Calculated properties

monoclinic Mg4Pt4Si3 [No. 15] by r²SCAN → mean net atomic charge of Mg from Bader analysis 1.64 e, mean net atomic charge of Pt from Bader analysis -2.33 e, mean net atomic charge of Si from Bader analysis 0.92 e